Relaxed structures from a DFT study of these cases:
- cleavage on the (110) plane of VC (Fm-3m)
- the (110) surface of VC (Fm-3m)

They can include metastable forms, forms that only their symmetry keeps from distorting, and reference structures, such as a clean host or a free molecule. Many lattices were held, and may come from another functional. Learned potentials proposed many of the starting structures, and made any amorphous part.

A slab (11 C and 11 V atoms), relaxed in r2SCAN with the first 6 atoms held:
22
Lattice="2.9307 0 0 0 4.1446 0 0 0 27.2" pbc="T T F"
C 0 2.071 12.111
V 0 4.144 12.111
V 1.466 2.071 13.577
C 1.466 4.144 13.577
C 0 2.071 15.042
V 0 4.144 15.042
C 0 2.078 6.208
V 0 0.006 6.434
C 1.466 0.005 7.684
V 1.466 2.078 7.653
V 0 0.003 9.177
C 0 2.076 9.182
C 1.466 0.001 10.634
V 1.466 2.074 10.645
V 1.466 2.069 16.508
C 1.466 4.142 16.519
C 0 2.067 17.971
V 0 4.14 17.976
V 1.466 2.065 19.5
C 1.466 4.138 19.469
V 0 4.137 20.719
C 0 2.065 20.945

A slab (22 C and 22 V atoms), relaxed in r2SCAN with the first 12 atoms held:
44
Lattice="0 4.1446 0 -5.8614 0 0 0 0 27.2" pbc="T T F"
V -2.931 0 12.111
V 0 0 12.111
C -2.931 2.072 12.111
C 0 2.072 12.111
C -4.396 0 13.577
C -1.465 0 13.577
V -4.396 2.072 13.577
V -1.465 2.072 13.577
V -2.931 0 15.042
V 0 0 15.042
C -2.931 2.072 15.042
C 0 2.072 15.042
C -2.931 2.072 6.208
C 0 2.072 6.208
V -2.931 0 6.433
V 0 0 6.433
C -4.396 0 7.683
C -1.465 0 7.683
V -4.396 2.072 7.654
V -1.465 2.072 7.654
V -2.931 0 9.177
V 0 0 9.177
C -2.931 2.072 9.182
C 0 2.072 9.182
C -4.396 0 10.634
C -1.465 0 10.634
V -4.396 2.072 10.645
V -1.465 2.072 10.645
C -4.396 0 16.519
C -1.465 0 16.519
V -4.396 2.072 16.508
V -1.465 2.072 16.508
V -2.931 0 17.976
V 0 0 17.976
C -2.931 2.072 17.971
C 0 2.072 17.971
C -4.396 0 19.47
C -1.465 0 19.47
V -4.396 2.072 19.499
V -1.465 2.072 19.499
V -2.931 0 20.721
V 0 0 20.721
C -2.931 2.072 20.946
C 0 2.072 20.946

A slab (22 C and 22 V atoms), relaxed in r2SCAN with the first 8 atoms held:
44
Lattice="0 4.1446 0 -5.8614 0 0 0 0 28.6" pbc="T T F"
V -4.396 2.071 13.577
V -1.465 2.071 13.577
C -4.396 4.144 13.577
C -1.465 4.144 13.577
C -2.931 2.071 15.042
C 0 2.071 15.042
V -2.931 4.144 15.042
V 0 4.144 15.042
C -2.923 2.071 6.278
V -2.922 4.144 6.492
C -4.386 4.144 7.655
C -1.46 4.144 7.654
V -4.293 2.071 7.799
V -1.552 2.071 7.805
V -5.85 4.144 9.024
C -5.856 2.071 9.119
C -2.926 2.071 9.173
V -2.925 4.144 9.277
V -4.397 2.071 10.637
V -1.466 2.071 10.643
C -4.404 4.144 10.643
C -1.452 4.144 10.643
C -5.858 2.071 12.085
C -2.932 2.071 12.106
V -0.004 4.144 12.077
V -2.923 4.144 12.162
V -4.393 2.071 16.543
V -1.473 2.071 16.457
C -4.399 4.144 16.534
C -1.465 4.144 16.513
C -5.854 2.071 17.976
C -2.944 2.071 17.976
V -5.861 4.144 17.983
V -2.93 4.144 17.976
V -1.472 2.071 19.342
C -1.47 4.144 19.446
C -4.402 4.144 19.5
V -4.407 2.071 19.595
V -2.844 4.144 20.815
V -0.103 4.144 20.82
C -2.936 2.071 20.965
C -0.01 2.071 20.964
V -1.474 2.071 22.127
C -1.473 4.144 22.341

A slab (22 C and 22 V atoms), relaxed in r2SCAN with the first 12 atoms held:
44
Lattice="0 4.1446 0 -5.8614 0 0 0 0 27.2" pbc="T T F"
V -2.931 0 12.111
V 0 0 12.111
C -2.931 2.072 12.111
C 0 2.072 12.111
C -4.396 0 13.577
C -1.466 0 13.577
V -4.396 2.072 13.577
V -1.466 2.072 13.577
V -2.931 0 15.042
V 0 0 15.042
C -2.931 2.072 15.042
C 0 2.072 15.042
C -1.265 1.565 5.705
C -0.068 2.126 6.062
V -2.751 0.423 6.382
V -0.028 4.136 6.435
C -4.354 0.01 7.596
V -4.496 2.079 7.744
C -1.466 4.092 7.718
V -1.457 2.056 7.827
V -2.962 4.137 9.133
V -5.858 0.02 9.197
C -5.85 2.073 9.179
C -2.957 2.086 9.161
C -4.396 0.002 10.633
V -4.386 2.075 10.629
C -1.469 4.142 10.638
V -1.466 2.072 10.658
C -4.393 0.002 16.515
V -4.396 2.071 16.495
V -1.476 2.069 16.524
C -1.466 4.142 16.521
V -2.9 0.007 18.02
C -2.905 2.058 17.993
C -0.012 2.071 17.974
V -0.004 4.124 17.957
V -4.405 2.088 19.326
C -4.397 0.052 19.436
V -1.366 2.064 19.409
C -1.508 4.134 19.557
V -5.834 0.008 20.718
V -3.111 3.721 20.771
C -5.794 2.017 21.091
C -4.597 2.579 21.449
